Simulation summary

| compound | space group | method | remark | energy of mixing from KLaSn2O6 and KLaZr2O6 in the I-42m structure [meV/atom] |
|---|---|---|---|---|
| KLaZrSnO6 | I-4 | r2SCAN | doubtful: the cell and its end members may not have kept one structure | -13.75 |